1. ZrNCl, O substituting for N in a sheet, 1 in 8: r²SCAN+rVV10 (remark: doubtful) WF 4.02 eV
2. Ti₂TaMn(110) slab [P4/mmm], film 4.2 angstroms in thickness: TM WF 4.33 eV
3. PdAuSn6Sb2 [C2], (100) surface, 5.8 Å film: r²SCAN+SOC (remark: doubtful: the cells may differ in a second way, such as a distortion that only some of them made, so their differences needn't come from the stated change) WF 3.98 eV
4. RuIr₂Co₂, (0001)-cut slab, ~10 Å thick, indexed on the ordered crystal's axes: LDA WF 5.58 eV
5. Zr₂MoGe₂(100) slab [P4/mbm], film 6.8 angstroms in thickness: HISS+SOC WF 3.95 eV
6. BaCuBi(112̄0) slab [P6̄m2], film 6.9 angstroms in thickness: PBEsol WF 3.27 eV
7. layered perovskite Sr₂RuO₄(001) slab [I4/mmm], film 6.3 angstroms in thickness: PBEsol WF 2.53 eV
8. Ba3Pd2Zn4 [C2/m], (110) surface, 8.3 Å film: PBEsol WF 2.89 eV